Task: estimate the r2SCAN+U result for V3LiCs2F12 (space group R-3).
Answer: energy above hull (E_hull) 0.0 meV atom⁻¹ and density ρ 3.90 g/cm3

Q: What does DFT (r2SCAN) give for Zn4Rh2Sr3 (space group C2/m)?
A: The hyperbolic bandwidth is 0.00 eV and the mean imaginary part of the interband dielectric function from 800 to 2500 nm is 24.

Q: What does r2SCAN+rVV10 give for UAuCsS3 (space group Cmcm)?
A: The shortest Au–S bond length is 2.41 Å, the shortest U–S bond length is 2.73 Å and the shortest Cs–S bond length is 3.51 Å.

Q: What does r2SCAN+U give for Mn3SnP4O16 (space group Pm)?
A: The ratio of bulk to shear moduli (K/G) is 1.12, the longitudinal wave velocity is 5.10 km s⁻¹, the speed of sound (transverse waves) is 3.25 km s⁻¹, the average speed of sound is 3.57 km s⁻¹, the ΘD is 465 K and the κ_min is 1.2 W m-1 K-1.